First-principles data

PBEsol ΔSCF on r²SCAN+rVV10 geometries run on pristine molybdenum (110) substrate, surface Mo atom (bonded to 10 Mo, and to 3 C of the adsorbate; level with the adsorbate-free surface's top heavy atom) beside intact adsorbed aniline, coverage 0.89 per nm² (remark: its lab check passed, but had no case like this) finished: Mo 3d5/2 core-level binding energy (CLBE, Fermi-level reference, aligned to one measured peak) = 227.73 eV, Mo 3d5/2 chemical shift referenced to the substrate's own Mo 3d5/2 line = -0.16 eV